Compound & Space group & System & Method & Remark & Result \\
\hline
beta-Si₃N₄ & - & substitutional phosphorus on the silicon site next to hydrogen at an interstitial site, charge -2, C1 symmetry, local vibrational mode: the highest of 2, mainly a stretch of N-H & r²SCAN & - & share of the mode's kinetic energy (on the defect's H) 0.93; share of the mode's kinetic energy (on an N 1.02 Å from the defect's H) 0.07; angle of the motion from the c axis (for the defect's H) 77 degrees \\
diamond-cubic Ge & - & silicon substitutional next to hydrogen at an interstitial site, at the measured lattice, charge -1, C3v symmetry, local vibrational mode: the highest of 3, mainly a stretch of Si-H & r²SCAN & the cell may be too small & share of the mode's kinetic energy (on the defect's H) 0.98; share of the mode's kinetic energy (on the defect's Si) 0.02; angle of the motion from a ⟨111⟩ direction (for the defect's H) 0 degrees \\
bixbyite In₂O₃ & Ia3̄ & substitutional nitrogen on the oxygen site next to an oxygen monovacancy, charge +1, C1 symmetry, local vibrational mode: the only one & r²SCAN & - & share of the mode's kinetic energy (on the defect's N) 0.81; angle of the motion from a ⟨100⟩ direction (for the defect's N) 24 degrees \\
zinc-blende GaP & - & substitutional nitrogen on the phosphorus site, charge 0, Td symmetry, local vibrational mode: the only one, 3-fold degenerate & r²SCAN & - & share of the mode's kinetic energy (on the defect's N) 0.91 \\
corundum (Al₂O₃) & - & substitutional carbon on the oxygen site next to substitutional calcium on the aluminum site, charge +1, C1 symmetry, local vibrational mode: the highest of 2 & r²SCAN & - & share of the mode's kinetic energy (on the defect's C) 0.71; share of the mode's kinetic energy (on an O 1.50 Å from the defect's C) 0.08; share of the mode's kinetic energy (on an Al 1.93 Å from the defect's C) 0.06; share of the mode's kinetic energy (on an Al 1.92 Å from the defect's C) 0.06; share of the mode's kinetic energy (on an O 1.56 Å from the defect's C) 0.04; angle of the motion from the c axis (for the defect's C) 25 degrees \\
diamond cubic Si & Fd-3m & B on Si's site next to interstitial C, charge +1, C3v symmetry, local vibrational mode: the 2nd highest of 2 & r²SCAN & the structure may be metastable in r2SCAN & share of the mode's kinetic energy (on the defect's C) 0.41; share of the mode's kinetic energy (on a Si 1.91 Å from the defect's B) 0.37; share of the mode's kinetic energy (on the defect's B) 0.19; angle of the motion from a ⟨111⟩ direction (for the defect's C) 2 degrees \\
monoclinic HfO2 & P21/c & interstitial N next to interstitial N, charge +4, Ci symmetry, local vibrational mode: the 2nd highest of 5, shared by the defect's N and N & r²SCAN & - & share of the mode's kinetic energy (on the other of the defect's two N) 0.32; share of the mode's kinetic energy (on one of the defect's two N) 0.31; share of the mode's kinetic energy (on an O 1.41 Å from the defect's N, the higher in share of 2 such) 0.10; share of the mode's kinetic energy (on an O 1.41 Å from the defect's N, the lower in share of 2 such) 0.10; share of the mode's kinetic energy (on an O 1.42 Å from the defect's N, the higher in share of 2 such) 0.08; share of the mode's kinetic energy (on an O 1.42 Å from the defect's N, the lower in share of 2 such) 0.08 \\
cubic AlAs & - & hydrogen at an interstitial site, charge +1, Cs but nearly C3v symmetry, local vibrational mode: the highest of 6, mainly a stretch of As-H & r²SCAN & - & share of the mode's kinetic energy (on the defect's H) 0.99; angle of the motion from a ⟨111⟩ direction (for the defect's H) 1 degrees \\
monoclinic ZrO₂ & P2₁/c & oxygen interstitial next to an oxygen interstitial, charge +2, C1 symmetry, local vibrational mode: the 2nd highest of 2 & r²SCAN & may lie within the host's longitudinal optical band & share of the mode's kinetic energy (on the defect's O with the shorter distance to its nearest O) 0.49; share of the mode's kinetic energy (on an O 1.45 Å from the defect's O) 0.34; share of the mode's kinetic energy (on an O 1.49 Å from the defect's O) 0.12 \\
cubic InP & F4̄3m & phosphorus-on-indium antisite defect next to substitutional silicon on the indium site, charge +1, Cs symmetry, local vibrational mode: the 6th highest of 10 found about its light atoms, in a phonon gap & r²SCAN & the defect has a further local mode, which wasn't calculated; further local modes may be missing & share of the mode's kinetic energy (on a P 2.33 Å from the defect's Si) 0.05; share of the mode's kinetic energy (on a P 2.29 Å from the defect's Si) 0.04 \\
4H-SiC & P6₃mc & hydrogen at an interstitial site next to oxygen at an interstitial site, 4H polytype, charge -1, Cs symmetry, local vibrational mode: the highest of 4, mainly a stretch of Si-H & r²SCAN & the structure may be metastable in r2SCAN & share of the mode's kinetic energy (on the defect's H) 0.98; angle of the motion from the c axis (for the defect's H) 74 degrees \\
low quartz (SiO₂) & - & substitutional carbon on the silicon site next to substitutional zirconium on the silicon site, charge 0, C1 symmetry, local vibrational mode: the 5th highest of 5, mostly of atoms other than the defect's C, in a phonon gap & r²SCAN & the structure may be metastable in r2SCAN; may lie within the host's longitudinal optical band & share of the mode's kinetic energy (on an O 1.42 Å from the defect's C) 0.31; share of the mode's kinetic energy (on an O 1.39 Å from the defect's C, the higher in share of 2 such) 0.23; share of the mode's kinetic energy (on a nearby Si, the higher in share of 2 such) 0.15; share of the mode's kinetic energy (on a nearby Si, the lower in share of 2 such) 0.13; share of the mode's kinetic energy (on the defect's C) 0.06; share of the mode's kinetic energy (on an O 1.39 Å from the defect's C, the lower in share of 2 such) 0.03 \\
monoclinic ZrHfO₄ & Pc & substitutional fluorine on the oxygen site next to substitutional nitrogen on the oxygen site, polar orthorhombic phase, Hf and Zr in alternate (001) planes, charge +2, at a 3-fold site of O, C1 symmetry, local vibrational mode: the only one & r²SCAN & the structure may be metastable in r2SCAN; may lie within the host's longitudinal optical band & share of the mode's kinetic energy (on the defect's N) 0.40; share of the mode's kinetic energy (on an O 1.55 Å from the defect's N) 0.30 \\
wurtzite ZnO & P63mc & Si on Zn's site, charge +2, C3v symmetry, local vibrational mode: the 3rd highest of 3, mostly of atoms other than the defect's Si & r²SCAN & - & share of the mode's kinetic energy (on an O 1.67 Å from the defect's Si) 0.26; share of the mode's kinetic energy (on an O 1.66 Å from the defect's Si, the highest in share of 3 such) 0.25; share of the mode's kinetic energy (on an O 1.66 Å from the defect's Si, the 2nd highest in share of 3 such) 0.24; share of the mode's kinetic energy (on an O 1.66 Å from the defect's Si, the 3rd highest in share of 3 such) 0.24 \\
cubic C & Fd3̄m & nitrogen substitutional next to hydrogen at an interstitial site, charge 0, C3v symmetry, local vibrational mode: the highest of 2, mainly a stretch of C-H & r²SCAN & - & share of the mode's kinetic energy (on the defect's H) 0.94; share of the mode's kinetic energy (on a C 1.04 Å from the defect's H) 0.06; angle of the motion from a ⟨111⟩ direction (for the defect's H) 0 degrees \\
rock-salt MgO & - & substitutional boron on the magnesium site next to hydrogen at an interstitial site, charge +2, Cs symmetry, local vibrational mode: the 3rd highest of 7 & r²SCAN & - & share of the mode's kinetic energy (on the defect's B) 0.73; share of the mode's kinetic energy (on an O 1.40 Å from the defect's B, the higher in share of 2 such) 0.11; share of the mode's kinetic energy (on an O 1.40 Å from the defect's B, the lower in share of 2 such) 0.11; angle of the motion from a ⟨110⟩ direction (for the defect's B) 1 degrees \\